We ran RPBE on V diffusion along the (10-12)[1-210] symmetric tilt grain boundary in hcp Ru (remark: the same calculation in r2SCAN missed its lab check) and found that its energy of the substitutional V above the most stable state of V there is 0.00 eV, its energy of the pair of substitutional V and a vacancy on Ru sites above the most stable state of V there is 1.49 eV and its energy of the V interstitial or interstitialcy above the most stable state of V there is 3.24 eV.